Calculated properties

Within HSE06-D3(BJ)//r2SCAN+rVV10, the reaction N-H* + Mo(NtBu)2(NMe2)2 → N-Mo(NtBu)2(NMe2)* + HNMe2 (Mo(NtBu)2(NMe2)2 = bis(tert-butylimido)bis(dimethylamido)molybdenum) at a full inhibitor layer of acetic acid (bound by AcOH + NH2* → C2H3O2* + NH3; 4.3 per nm²) on amorphous Si₃N₄ with surface densities of 4.3 NH₂ and 4.3 NH per nm² (1.16 nm² supercell) (remark: not checked against measurements; its edge-sharing tetrahedra may be unusually reactive; one patch of a glass that a learned potential made; the slab has a lower form) is found to have a ΔE_rxn (separated reactants → adsorbed products) of 1.16 eV and an overall energy change of reaction from isolated reactants to isolated products of 0.28 eV.

Within r2SCAN ΔSCF on r2SCAN+rVV10 geometries, a Cl atom (bonded to Hf of the surface) of reacted MoO2Cl2 (split into ClMoO2 (on Hf and O) and Cl (on Hf)) on a-HfO₂ with F coverage of 6.7 nm⁻² (adsorbed at an areal density of 0.84/nm²) (remark: not checked against measurements; one small patch, and a learned potential made the glass; the surface is metastable, as it has a lower form; other products may be lower) is found to have a Cl 2p3/2 core-level shift with respect to Mo-bound Cl in gaseous MoO₂Cl₂ of -3.02 eV, a Cl 2p3/2 initial-state shift vs. Mo-bound Cl in MoO₂Cl₂(g) of -1.90 eV and a Cl 2p3/2 BE shift due to final-state effects, referenced to Cl bound to Mo in MoO₂Cl₂ vapor of -1.12 eV.

the gas-phase dissociative electron attachment e⁻ + WBr4 → WBr3⁻ + Br was studied in ωB97M-V//ωB97X-D3(BJ) (remark: not checked against measurements), where its thermochemical threshold Eth(0 K) equals 1.03 eV.

Within hybrid DFT (HSE06), w-GaN:Y with Y at 50% of cation sites (cell and ions relaxed to zero stress, single Ga₂₄Y₂₄N₄₈ SQS cell) (remark: the same calculation in r2SCAN+rVV10 missed its lab check) is found to have an ε∞ perpendicular to c of 5.60 and an electronic contribution-only relative permittivity ε∞,33, 3 ∥ c of 5.70.